compound; symmetry; case; functional; calculated band gap [eV]
Sr4HfGe3O12; P-1; on the lattice of Ca4HfGe3O12; evGW0@r2SCAN; 5.7